Calculated properties

According to PBE, monoclinic B3Co4 (C2/c) ([001] axis strained uniaxially by +1%) has a density of states within about 0.4 eV of the Fermi level of 0.948 states/eV per atom, a spin polarisation near the Fermi level of -25.05 %, a largest spin moment on one atom of 0.343 μB, an energy relative to the unstrained cell of 0.600 meV/atom and a uniaxial stress, positive in tension of 2.332 GPa.